First-principles data

## Y2S2Se (space group Immm), As substituting for S, 1 in 14
N12 results
remark: doubtful: it includes the strain energy of another functional's geometry
energy of substitution: 3.26 eV

## MoTa7(11-20) (space group No. 166), slab thickness = 11.5 Å
r2SCAN results
average DOS within approximately ±0.2 eV of the Fermi level: 1.103 states/eV per atom

## CoTe (space group No. 129)
r2SCAN+rVV10 results
average DOS within approximately ±0.2 eV of the Fermi level: 0.850 states/eV per atom
mean Fermi velocity ⟨v_F⟩: 3.370 10⁵ m/s

## Br6CdMn2 (space group No. 12), sheet, 2L
r2SCAN+rVV10 results
max. atomic spin moment m_s: 4.520 μ_B

## BaRh2Zn(11-20) (space group No. 166), slab thickness = 8.8 Å
HSE06 results
average DOS within approximately ±0.2 eV of the Fermi level: 0.370 states/eV per atom

## ordered W1.5Mo0.5CuAl5 (space group No. 123), C_i×, 32-atom cell, chemical potentials of the pure elements
N12 results
remark: doubtful: it includes the strain energy of another functional's geometry
E_f: 0.60 eV

## HfIr9Sc2 (space group No. 123)
vdW-DF2 results
average DOS within approximately ±0.4 eV of the Fermi level: 0.872 states/eV per atom

## Ge3I5La6 (space group No. 2), Se_I (site 2 of 3), site fraction 1/10
HSE06 results
average DOS within approximately ±0.4 eV of the Fermi level: 0.157 states/eV per atom

## Cu2LaP2(100) (space group No. 129), slab thickness = 6.3 Å
PBEsol results
workfunction: 3.84 eV

## Ta3Nb3W2C4 (space group P3m1), B substituting for C (next to 3 Nb and 3 W), 1 in 16
PET-OMat-S (machine-learned potential) results
energy of substitution: 0.04 eV

## FeSiU(010) (space group No. 62), slab thickness = 7.7 Å
PBEsol results
surface energy per unit area: 1.98 J m-2

## Al4Cu2NiRu (space group No. 38), Si_Al (site 1 of 2), site fraction 1/16
PBEsol results
average DOS within approximately ±0.4 eV of the Fermi level: 0.327 states/eV per atom

## Al15As16Cd4GeS4 (space group No. 160)
TM results
remark: doubtful: the moment doesn't fit the electron count, so bands are partly filled on this k-mesh
max. atomic spin moment m_s: 0.109 μ_B

## ordered Mg0.5Cd0.25Zn0.25O (space group No. 123), V_Cd×, 32-atom supercell
PBEsol+D3 results
remark: doubtful: the moment doesn't fit the electron count, so bands are partly filled on this k-mesh
total magnetic moment per cell: 1.027 μ_B
max. atomic spin moment m_s: 0.186 μ_B

## In5Sb3SnTe (space group No. 1)
PET-OMat-S (machine-learned potential) results
formation energy from the elements: -0.13 eV per atom

## TaCrMo4C4 (space group P2/m)
r2SCAN+SOC results
average DOS within approximately ±0.4 eV of the Fermi level: 0.556 states/eV per atom
max. atomic spin moment m_s: 2.322 μ_B
maximum absolute site-resolved orbital moment m_orb: 0.010 μ_B
excess enthalpy over a mechanical mixture of R-3m TaMo2C2 and R-3m CrMo2C2: 15.50 meV per atom